Ag2MgSiTe4 [I-42m, no. 121] by r2SCAN+rVV10 and r2SCAN → strongest infrared line 227 cm-1, strongest infrared line's intensity 665 km/mol, total infrared intensity 1515 km/mol, highest polar longitudinal frequency 366 cm-1
Sn(PF6)F [P1, no. 1] by r2SCAN+rVV10 and r2SCAN → strongest infrared line 772 cm-1, strongest infrared line's intensity 719 km/mol, total infrared intensity 3666 km/mol, highest polar longitudinal frequency 923 cm-1
BaCa6V4O17 [R-3m, no. 166] by r2SCAN → strongest infrared line 828 cm-1, strongest infrared line's intensity 5365 km/mol, total infrared intensity 19888 km/mol, highest polar longitudinal frequency 947 cm-1
BaAgAs [P63/mmc] by r2SCAN+rVV10 and r2SCAN → strongest infrared line 160 cm-1, strongest infrared line's intensity 365 km/mol, total infrared intensity 631 km/mol, highest polar longitudinal frequency 184 cm-1
CrTi2F9 [C2, no. 5] by r2SCAN+U and HSE06 → strongest infrared line 520 cm-1, strongest infrared line's intensity 1281 km/mol, total infrared intensity 6180 km/mol, highest polar longitudinal frequency 719 cm-1
scheelite LuVO4 by r2SCAN → strongest infrared line 744 cm-1, strongest infrared line's intensity 3420 km/mol, total infrared intensity 6205 km/mol, highest polar longitudinal frequency 915 cm-1
MoS2 [P-6m2, no. 187] by r2SCAN+rVV10 and r2SCAN → strongest infrared line 384 cm-1, strongest infrared line's intensity 25.5 km/mol, total infrared intensity 42.6 km/mol, highest polar longitudinal frequency 473 cm-1
Tl2CO3 [C2/m, no. 12] by r2SCAN+rVV10 and r2SCAN → strongest infrared line 1349 cm-1, strongest infrared line's intensity 2011 km/mol, total infrared intensity 4718 km/mol, highest polar longitudinal frequency 1457 cm-1
BaMgF4 [Cmc21, no. 36] by r2SCAN → strongest infrared line 260 cm-1, strongest infrared line's intensity 189 km/mol, total infrared intensity 1474 km/mol, highest polar longitudinal frequency 568 cm-1
SrPt4P6 [C2/c, no. 15] by r2SCAN → strongest infrared line 283 cm-1, strongest infrared line's intensity 337 km/mol, total infrared intensity 2032 km/mol, highest polar longitudinal frequency 463 cm-1
MnAl2Sb2(PO4)6 [R-3, no. 148] by r2SCAN+U and HSE06 → strongest infrared line 1012 cm-1, strongest infrared line's intensity 8653 km/mol, total infrared intensity 28713 km/mol, highest polar longitudinal frequency 1347 cm-1
SrY2O4 [Cmcm, no. 63] by r2SCAN → strongest infrared line 252 cm-1, strongest infrared line's intensity 1825 km/mol, total infrared intensity 5775 km/mol, highest polar longitudinal frequency 615 cm-1
ThSe2 [Pnma, no. 62] by r2SCAN+rVV10 and r2SCAN → strongest infrared line 105 cm-1, strongest infrared line's intensity 276 km/mol, total infrared intensity 1030 km/mol, highest polar longitudinal frequency 231 cm-1
Sr2CoF6 [P21/c] by r2SCAN+U and HSE06 → strongest infrared line 284 cm-1, strongest infrared line's intensity 178 km/mol, total infrared intensity 1836 km/mol, highest polar longitudinal frequency 485 cm-1
zinc-blende CdSe by r2SCAN+rVV10 and r2SCAN → strongest infrared line 168 cm-1, strongest infrared line's intensity 316 km/mol, total infrared intensity 316 km/mol, highest polar longitudinal frequency 206 cm-1; vs lab value: zone-centre LO phonon 209 cm⁻¹ (zincblende, 300 K)
Ba3MgSb2O9 [P63/mmc] by r2SCAN → strongest infrared line 295 cm-1, strongest infrared line's intensity 1892 km/mol, total infrared intensity 9464 km/mol, highest polar longitudinal frequency 747 cm-1